Computed values

Within PBEsol on rescaled r²SCAN geometries, a freestanding [100]-oriented nanowire, 1.01 nm in diameter, of titanium monoaluminide (TiAl) in P4/mmm, No. 123 (hkl referred to the four-atom cell, 20 atoms/period (Al10Ti10)) (remark: not checked against measurements) is found to have an excess energy over the bulk crystal (0 K) of 0.916 eV/atom and an excess energy per nominal surface area (0 K) of 2.34 J/m².
Within HSE06 on r²SCAN geometries, a Zn atom (bonded to 4 O; 3.83 Å from the defect) at an O vacancy (charge 0; the missing O was bonded to 1 In and 2 Zn; nearest metals Zn at 1.2 Å, In at 1.8 Å, Zn at 2.5 Å, Zn at 3.3 Å and Zn at 3.3 Å) in amorphous In-Ga-Zn oxide (In:Ga:Zn = 2:1:3) (remark: such values missed their lab check; a learned potential made the glass) is found to have a quadrupole coupling C_Q of ⁶⁷Zn of 25.1 MHz.
the reaction CH3C(CH2)CH2* → tmm* + H* on Al/Ru-terminated RuAl(110) (tmm: trimethylenemethane) was studied in RPBE//rev-vdW-DF2 (remark: not checked against measurements), where its reaction energy (each species adsorbed separately) equals 0.02 eV.
Within r²SCAN+rVV10//rev-vdW-DF2, the fragmentation of surface-bound SiI2OH into surface-bound SiI2 and OH on the silicon-terminated (10-11) face of MoSi2 in its hexagonal form (remark: the same calculation in rev-vdW-DF2 missed its lab check) is found to have an activation barrier from the adsorbed reactant of 0.15 eV.
Within ωB97M-V//r²SCAN+rVV10, the reaction O-H* + O-Ti(OH)3* → (O)2Ti(OH)2* + H2O (condensation; following O-H* + TiCl4 → O-TiCl3* + HCl and then O-TiCl3* + H2O → O-TiCl2(OH)* + HCl and then O-TiCl2(OH)* + H2O → O-TiCl(OH)2* + HCl and then O-TiCl(OH)2* + H2O → O-Ti(OH)3* + HCl; the grafted Ti is bonded to two O of the surface) on hydroxylated anatase TiO2(001) with 4.7 terminal OH/nm² (1.28 nm² surface cell) (remark: not checked against measurements; the path ends above the lowest product, and the step's own rise may be far lower) is found to have an overall barrier (largest rise from any state to a later one, desorption included) of 1.98 eV.
Pt on the N site (PtN) in tantalum(III) nitride (TaN) in P-6m2, No. 187 (rich limits from the elemental reference phases or the onset of spontaneous vacancy formation, neglecting secondary compound phases) was studied in DFT (r2SCAN) (remark: not checked against measurements), where its solution energy (Ta-rich, Pt from bulk Pt) equals 7.61 eV and its solution energy (N-rich, Pt from bulk Pt) equals 10.27 eV.
Pd on Mo's site in 2H-MoSe2 in P63/mmc was studied in r²SCAN+rVV10 (remark: this charge state isn't settled), where its Bader charge of the Pd atom (defect charge +1) equals 0.12 e, its Bader charge of the Pd atom (defect charge 0) equals 0.12 e and its Bader charge of the Pd atom (defect charge -2) equals 0.12 e.
an intermediate of the gas-phase reaction Hf(CH3)2Cp2 + SiCl(OSiH3)3 → Hf(CH3)2CpCl + Si(OSiH3)3(cyclo[CHCHCHCHCH]) (singlet, whose only reacting bonds are the old Hf-C and the new Si-C; second reactant: a molecular model of a chloride; surface modeled: silica) was studied in ωB97X-D3(BJ), where its Si-C distance (bond that the reaction forms) equals 1.92 Å and its Si-C Mayer bond order (bond that the reaction forms) equals 0.78.
An O atom (bonded to 1 In and 3 Ga; 3.16 Å from the defect) at an O vacancy (charge 0; the missing O was bonded to 3 In and 1 Ga; nearest metals Ga at 1.6 Å, In at 2.1 Å, In at 2.3 Å, In at 2.6 Å and In at 3.2 Å) in amorphous indium gallium oxide with an atomic In:Ga ratio of 1:1 was studied in LAK on r²SCAN geometries (remark: such values missed their lab check; a learned potential made the glass), where its quadrupole coupling C_Q of ¹⁷O equals -1.56 MHz.
An O atom (bonded to 3 Ga at 1.84 to 1.95 Å) in amorphous Ga-Zn oxide (Ga:Zn = 5:1) (defect-free, quenched sample 6) was studied in LAK on r²SCAN geometries (remark: such values missed their lab check; a learned potential made the glass), where its quadrupole coupling C_Q of ¹⁷O equals 5.21 MHz.
Within r²SCAN+rVV10 on rev-vdW-DF2 geometries, an ordered monolayer of the carboxylic acid C8H8O2 (R-COOH → RCOO* + H*, R = benzyl, H* on a surface anion) on bare monoclinic HfO2(-111) (4.58 molecules per nm², 2 per cell) (remark: this kind of calculation missed its lab check; such changes were mostly too negative) is found to have a change in work function on coating (the step in the vacuum level, with no band bending) of -0.89 eV.
A gain peak (mostly the umbrella of CH3 bonded to Si) in the infrared difference spectrum (after less before, reacting groups only, field normal to the surface, 20 cm-1 line width) of the step Ge-H* + SiMe3(NMe2) → Ge-SiMe3* + HNMe2 on Ge(111):H with one H on every atop site (cell area 1.2 nm²) was studied in r²SCAN+rVV10 (remark: the product may have lower forms), where its harmonic wavenumber equals 1269 cm-1.
a free-standing (001) film of 6 cation layers cut from monoclinic (P21/c) ZrO2 (2×1 cell, bare, doped with 1 Ce for Zr per 54 Å² cell, dopants in the outermost cation layer) was studied in PBEsol on r²SCAN+rVV10 geometries (remark: the same calculation in r2SCAN+rVV10 missed its lab check), where its segregation energy from the film's middle (negative if favorable) equals -0.789 eV per Ce.
Within optB88-vdW//rev-vdW-DF2, the reaction Ti(N(CH3)2)3Cp(g) + Si2H6(g) → TiSi2(s) + CpH(g) + 3 CH3NCH2(g) + 4 H2(g) (remark: this method missed its lab check, putting depositions too far uphill) is found to have an electronic reaction energy of 4.25 eV, a reaction free energy with each gas at 1 bar (200 °C) of -0.15 eV, a reaction free energy with each gas at 1 bar (300 °C) of -0.94 eV and a reaction free energy with each gas at 1 bar (400 °C) of -1.74 eV.
A pair made of Al on the Y site and a H interstitial defect (Al_Y–H_i) in cubic yttrium sesquioxide (charge +2, spin 1/2, on the Y site with 6 O at a mean 2.28 Å, about C1 symmetry, nucleus: O with 1 Al at 1.82 Å and 3 Y at 2.38 to 2.60 Å, 2.93 Å from the atom with the most spin) was studied in DD-PBE0 on HSE06 geometries, where its isotropic ¹⁷O hyperfine coupling a equals -4.85 MHz, its axial ¹⁷O hyperfine coupling b (A∥ = a + 2b) equals -6.26 MHz, its quadrupole coupling eQVzz/h of ¹⁷O equals -2.52 MHz and its net spin on the atom (in its Voronoi cell) equals 0.034 electrons.
The band of the scissor of NH2 bonded to Ga (4 modes per cell) at the reacting site before the step N-H* + HfCl4 → N-HfCl3* + HCl on GaN(10-10), with one NH2 on each top Ga and one H on each top N (1.0 nm² cell) was studied in rev-vdW-DF2, where its harmonic wavenumber (intensity-weighted mean) equals 1518 cm-1.
Within LAK on r²SCAN geometries, an O atom (bonded to 1 Ga and 3 Zn; 3.63 Å from the defect) at an O vacancy (charge +2; the missing O was bonded to 2 Ga and 1 Zn; nearest metals Ga at 3.0 Å, Zn at 3.0 Å, Ga at 3.0 Å, Ga at 3.0 Å and Ga at 3.7 Å) in amorphous gallium zinc oxide with an atomic Ga:Zn ratio of 1:1 (remark: such values missed their lab check; a learned potential made the glass; includes a lasting rearrangement of the glass) is found to have a quadrupole coupling C_Q of ¹⁷O of -3.45 MHz.
near-interfacial O_i defect in an a-HfO2/a-InGa3Zn2O8 stack (charge-dependent bonding (+2: 1 Hf + 2 O, -2: 4 Hf), 3.1 Å within a-HfO2 from interface 1) was studied in hybrid DFT (HSE06) (remark: one site in one model; the defect moves or rebonds away from this site), where its net spin moment (charge state 0) equals 0.00 μB, its length of the O atom's shortest bond, to Hf (charge state 0) equals 1.967 Å and its intrinsic atomic orbital (IAO) charge of the O atom (charge state 0) equals -0.78 e.
Within r²SCAN with half a core hole, an O atom (of a hydroxyl; neighbours Ga at 1.93 Å (which has 4 O), Ga at 2.03 Å (5 O), In at 2.46 Å (6 O); H at 0.997 Å; 1.0 Å from the defect) at interstitial H (charge +1; as a hydroxyl; nearest metals Ga at 2.5 Å, In at 2.6 Å, Ga at 2.6 Å, Ga at 2.7 Å and In at 2.8 Å) in amorphous indium gallium oxide with an atomic In:Ga ratio of 1:5 (broadened by 1 eV, energy scale aligned to the experimental peak of ZnO) (remark: not checked against measurements; a learned potential made the glass) is found to have a peak cross-section of the O K-edge absorption (1st of 2 peaks) of 0.87 Mb and a peak cross-section of the O K-edge absorption (2nd of 2 peaks) of 1.39 Mb.
Bi on the P site (BiP) in ordered Ga0.75Al0.25P in P-43m, No. 215 (atomically ordered alloy, growth limit most favourable to defect formation, bismuth and phosphorus chemical potentials of -0.05 and -1.05 eV, respectively, measured from the elements) was studied in r²SCAN with HSE06 band edges (remark: not checked against measurements), where its formation energy with Fermi level at valence band top (charge 0) equals 0.99 eV and its formation energy with Fermi level in mid gap equals 0.99 eV.
a Si vacancy near the interface of HfO2/SiO2 on Si(001) (1.7 Å into the Si from interface 1, the upper (001) face of Si against SiO2, at a site bonded to 4 Si) was studied in hybrid DFT (HSE06) (remark: one site in one model; one charge is only metastable; a nearby site is lower; a lower state of another sort isn't counted; the defect moves or rebonds away from this site; includes a wider rearrangement of the stack; this method missed its lab check), where its transition level above valence band of Si (+2/+1) equals -0.04 eV, its transition level below conduction band of Si (+2/+1) equals 1.17 eV, its transition level above valence band of amorphous SiO2 (+2/+1) equals 3.92 eV, its transition level below conduction band of amorphous SiO2 (+2/+1) equals 3.56 eV, its transition level above valence band of amorphous HfO2 (+2/+1) equals 3.16 eV and its transition level below conduction band of amorphous HfO2 (+2/+1) equals 2.40 eV.
A pair made of F on the O site and antisite O on the N sublattice (FO–ON) in disilicon dinitride oxide (Si2N2O) in Cmc21, No. 36 (charge +1, spin 1/2, about C1 symmetry, nucleus: O with 2 Si at 1.60 to 1.63 Å, 3.78 Å from the atom with the most spin) was studied in PBEsol on HSE06 geometries (remark: this charge is never the stable one), where its isotropic ¹⁷O hyperfine coupling a equals -7.09 MHz, its axial ¹⁷O hyperfine coupling b (A∥ = a + 2b) equals -0.58 MHz, its quadrupole coupling eQVzz/h of ¹⁷O equals -4.89 MHz and its net spin on the atom (in its Voronoi cell) equals 0.004 electrons.
Within r²SCAN on r²SCAN+rVV10 geometries, a surface O atom (bonded to H and Zr, and to Si of the adsorbate; 0.6 Å above the adsorbate-free surface's top heavy atom) beside intact adsorbed SiH4 on hydroxylated monoclinic ZrO2(-111), with 4.5 bridging OH per nm² (coverage 0.75 per nm²) (remark: a bond of the surface opens) is found to have a Bader charge of O (ground state) of -1.40 e and a Bader charge of O (with the core hole, counting its charge) of -0.90 e.
Within rev-vdW-DF2, the band of the antisymmetric N-H stretch of weakly hydrogen-bonded NH2 bonded to Si (3 modes per cell) at the reacting site before the step N-H* + Si(nPr)(OMe)3 → N-Si(nPr)(OMe)2* + MeOH on β-Si3N4(0001) with 6.0 NH2 and 6.0 NH per nm² (1.5 nm² cell) is found to have a mean length of the stretching bonds of 1.021 Å.
Within r²SCAN-D4/SMD//B3LYP-D4, the aqueous cleavage of the Si-N bond of Si(NH2)2(OH)-NH2 (a cluster model of silicon nitride) by HF with HCl (3 further explicit waters, etchant at 1 mol/L, its parts already together, associative path) (remark: this method missed its lab check; the change with temperature is unreliable; ωB97M-V's Si-N barriers are far below those from measured etch rates) is found to have a log10 of the Eyring rate per bond in s⁻¹ (80 °C, 1 mol/L of preassociated etchant) of 7.8.
Within r²SCAN on r²SCAN+rVV10 geometries, the reaction Al-O + HCl → Al-Cl + H-O of one molecule with one Al-O bond in amorphous LaAlO3 (lowest found in a search over such bonds) (remark: the same calculation in r2SCAN+rVV10 missed its lab check on reaction energies; a learned potential made the glass; the search is unsure in glasses with a metal; the attacked bond doesn't fully break) is found to have a reaction energy (from the free gas and the empty glass, negative if favourable) of -1.14 eV.
the gas-phase abstraction Mo(PhMe)2 + H → Mo(cyclo[C(CH2)CHCHCHCHCH])(PhMe) + H2 was studied in ωB97M-V//ωB97X-D3(BJ) (remark: this method missed its lab check on activation energies), where its activation enthalpy at 298 K (from separated reactants, doublet path) equals 32.1 kJ/mol.
Zr on the B site (ZrB) in cubic boron nitride (charge-neutral paramagnetic centers with 1 unpaired electron, N_def = 1×10^20 cm^-3) was studied in PBEsol (partly with r²SCAN force constants) + T-matrix and Boltzmann transport (remark: the same calculation in r2SCAN missed its lab check; leaves out scattering by the defect's spin or reorientation; from a small supercell, whose images affect the defect strongly; the force constants are rough; sensitive to a small gap between the defect's levels), where its lattice thermal conductivity at 300 K (free paths limited by boundaries to 20 nm) equals 54.4 W/(m K), its lattice thermal conductivity at 300 K (free paths limited by boundaries to 100 nm) equals 124 W/(m K) and its lattice thermal conductivity at 300 K (free paths limited by boundaries to 1000 nm) equals 192 W/(m K).
Within r²SCAN+rVV10, a wurtzite Al0.86B0.14N(0001) capacitor with Mo-terminated MoN(0001) electrodes under short-circuit boundary conditions (8 cation planes thick, ordered alloy with zigzag chains of the rarer cation, NiAs-type MoN strained to fit the film, single domain) (remark: not checked against measurements; the electrode is strained by up to 6.4%; an interface reacted) is found to have an out-of-plane zero-field polarization of the structure in the film's middle (counted from the layered hexagonal structure) of 139.3 μC/cm², an electric displacement field in the film's middle of 139.8 μC/cm² and an out-of-plane strain in the film's middle (relative to the bulk at the same in-plane lattice) of 0.2 %.
SiH4(ads) → SiH3(ads) + H(ads) on Mo(110) at an I precoverage of 6.2 nm⁻² (surface cell area 1.12 nm²) was studied in RPBE//rev-vdW-DF2 (remark: not checked against measurements; the layer rearranges into a higher form than its reference, and a lower one may exist; it may split as it lands; an adsorbed state may be short-lived), where its reaction energy (each species adsorbed separately) equals -0.93 eV.
An O atom (bonded to 2 In and 2 Zn; 2.97 Å from the defect) at an O vacancy holding one H (charge -1; as H on metal; the missing O was bonded to 3 In and 1 Ga; nearest metals In at 2.0 Å, Ga at 2.1 Å, In at 2.2 Å, In at 2.2 Å and Zn at 3.3 Å) in a-In–Ga–Zn–O with cation ratio In:Ga:Zn = 3:1:2 was studied in DFT (r2SCAN) (remark: not checked against measurements; a learned potential made the glass; it may ionize in a larger cell; metals trap two of the electrons, and in HSE06 such forms are almost never as stable as charge +1; without the cell's charged background, about 0.2 eV higher per unit of positive charge; with the core hole its sign may differ), where its initial-state O 1s binding-energy shift (relative to its element's mean in the defect-free film) equals -0.07 eV and its initial-state O 1s binding-energy shift (relative to the same atom without the defect) equals -0.02 eV.
Within PBE0-D3(BJ)//ωB97X-D3(BJ), the gas-phase ion-pair formation e⁻ + Hf(NMe2)3(NSi2H6) → Hf(NMe2)2(NSi2H6)⁺ (rearranged) + NMe2⁻ + e⁻ (remark: not checked against measurements) is found to have a thermochemical threshold energy at 0 K of 8.58 eV.